DFT results

PET-OMAD-S (machine-learned potential) predicts that NaCu2LaAs2 (P-3m1) has a Voigt–Reuss–Hill shear modulus of 34.00 GPa, a VRH Young's modulus of 82.61 GPa, a C11 of 143.7 GPa, a C12 of 37.73 GPa, a C13 of 23.06 GPa and a C33 of 46.98 GPa.

MACE-MPA-0 (machine-learned potential) gives Ba2CoAuN2 (Pmmm) a Voigt–Reuss–Hill shear modulus of 24.14 GPa, a VRH Young's modulus of 63.59 GPa, a highest zone-center phonon frequency of the computed cell of 674.9 1/cm, a ν (Hill average) of 0.317, a polycrystalline P-wave velocity of 3.468 km/s and a polycrystalline shear wave velocity of 1.794 km/s.